[DFT-HSE06] rock-salt NaBr, +1.5% isotropic strain within the (001) plane: calculated smallest direct gap = 5.360 eV; vs lab value: unstrained NaBr (NaCl structure, Fm-3m): band gap = 7.5 eV